Simulation summary

Formula  Space group  System  Method  Remark  Result
BiSb3Se2Te4  Pm, monoclinic  two-dimensional (2D) nanosheet, 1 layer thick  PBEsol+D3  -  average electron effective mass 0.10 m_0
SnVH  P-6m2, hexagonal  -  MACE-MPA-0 (machine-learned potential)  doubtful: it relaxed to a cell whose proportions differ from the given one's by over 8%  bulk elastic modulus 108 GPa
Na3As-type lithium phosphide  -  arsenic-on-phosphorus substitution (AsP), 1-in-18 doping, with +2% equibiaxial strain parallel to (0001)  AM05  doubtful: it includes the strain energy of another functional's geometry  substitution energy E_sub -0.09 eV
CdGeO3 (cadmium metagermanate)  R-3c, rhombohedral  antimony-on-germanium substitution (SbGe), 1 out of 8  DFT (PBEsol)  -  substitution energy E_sub 1.40 eV
AlGa3N2P2  Cm, monoclinic  neutral missing gallium atom (VGa) (next to 2 N), periodic cell with 32 atoms  DFT (PBEsol)  doubtful: the moment doesn't fit the electron count, so bands are partly filled on this k-mesh  net spin magnetic moment per cell 0.656 Bohr magnetons; largest atomic spin magnetic moment 0.117 Bohr magnetons
Sb4Se5S  -  two-dimensional (2D) nanosheet  MACE-MPA-0 (machine-learned potential)  doubtful: the cell and its end members may not have kept one structure  alloy formation energy referenced to the corresponding Sb2S3 and Sb2Se3 sheets -0.702 meV/atom
Sb4Se3Te3  P-1, triclinic  sulfur-on-selenium substitution (SSe) (6-fold site), 1 out of 9  PBE+D3(BJ)  -  substitution energy E_sub -0.06 eV
AlB2N3  I-4m2  (100) surface, 8.1 Å film  WC  doubtful: it includes the strain energy of another functional's geometry  surface energy σ 2.49 J/m2
Al2In2PAs3 (010)  Cm, monoclinic  t_film = 6.1 Å  PBEsol+D3  -  CBM depth below vacuum 4.76 eV
Ge7C  P-43m  B substituting for C, 1 in 4  DFT (PBEsol)  -  cell parameter a 5.422 Å; ⟨dNN⟩ (dopant site, 4-fold coordination) 2.158 Å; ΔV_atom/V_atom 0.421 %
NbTaLi2O6 (11-20)  R-3, rhombohedral  t_film = 7.7 Å  PBE0@PBE  -  calculated Eg (direct) 5.411 eV
Ni4LuY3Sb4  P-43m, cubic  -  DFT (PBEsol)  -  formation energy per atom -0.93 eV/atom
Sr2KAsI2 (11-20)  P-6m2, hexagonal  t_film = 9.0 Å  DFT (PBEsol)  -  calculated Eg (direct) 0.793 eV
NbZrPbSrO6  P2/m, monoclinic  -  DFT (PBE)  -  mean atomic volume 14.1 A^3/atom
ZnCd2S3  F222, orthorhombic  -  HSE06@PBE  -  calculated band-gap energy 2.31 eV
AgTe2Se  I4/mmm, tetragonal  -  MACE-MPA-0 (machine-learned potential)  -  bulk elastic modulus 50 GPa